Cr23C6 (space group Fm-3m, no. 225) | r2SCAN+rVV10 | formation enthalpy: 0.08 eV per atom; vs measured: formation enthalpy = -341 kJ/mol (298.15 K, oxygen-saturated carbide, third-law CO equilibrium)
Al5N2AsSb2 (space group Imm2) | SevenNet-0 (machine-learned potential) | formation enthalpy: -0.40 eV per atom
hexagonal perovskite Ba5Ta4O15 | HSE | formation enthalpy: -3.16 eV per atom
WCr4 (space group I4/m, no. 87) | OFR2 (remark: doubtful: it includes the strain energy of another functional's geometry) | formation enthalpy: 0.10 eV per atom
Nb4B2SnS (space group P-6m2) | DFT-LDA (remark: doubtful: it includes the strain energy of another functional's geometry) | formation enthalpy: -0.78 eV per atom
Ag4Au5Cu6 (space group R3) | r²SCAN | formation enthalpy: 0.09 eV per atom
Rh5Pt3 (space group P4/mmm, no. 123) | GGA-PBEsol | formation enthalpy: -0.02 eV per atom
YAlO3 (space group Imma, no. 74) | GGA-PBEsol | formation enthalpy: -3.45 eV per atom; vs measured: YAlO3 (perovskite, Pnma): formation enthalpy = -1813.4 kJ/mol (298 K)
RhNi3 (space group Pm-3m, no. 221) | vdW-DF-cx (remark: doubtful: it includes the strain energy of another functional's geometry) | formation enthalpy: 0.04 eV per atom
ThOI2 (space group R3m, no. 160) | rVV10 | formation enthalpy: -2.60 eV per atom; vs measured: ThOI2 (phase not stated): formation enthalpy = -990.35 kJ/mol, or -2.5661 eV/atom (298 K)
TaAu5 (space group C2/m, no. 12) | DFT-LDA (remark: doubtful: it includes the strain energy of another functional's geometry) | formation enthalpy: 0.01 eV per atom
Cs2LiMnH6 (space group P-3m1, no. 164) | rSCAN | formation enthalpy: -0.29 eV per atom
BaAu2AgGa (space group I-4m2, no. 119) | GGA-PBEsol | formation enthalpy: -0.44 eV per atom
CaLaPtSi (space group Pm, no. 6) | vdW-DF3-opt1 | formation enthalpy: -0.86 eV per atom
ZrNbCN (space group P3m1, no. 156) | PET-OMAD-S (machine-learned potential) | formation enthalpy: -1.05 eV per atom
ordered Ba0.5Sr0.5Mg5Ni2 (space group C2/m, no. 12) | PET-OMat-S (machine-learned potential) | formation enthalpy: -0.09 eV per atom